With PBEsol, we obtain for LiLuSTe [#156] a formation energy of -1.51 eV per atom. Calculations on NaBaAgSnS$_4$ [#82] with OFR2 yield a formation energy of -1.09 eV per atom. Calculations on Ba$_4$Mg$_4$Si$_3$Ge [#6] with MACE-MPA-0 (machine-learned potential) yield a formation energy of -0.38 eV per atom. Calculations on Hf$_3$AuGa$_3$ [#12] with r2SCAN yield a formation energy of -0.56 eV per atom.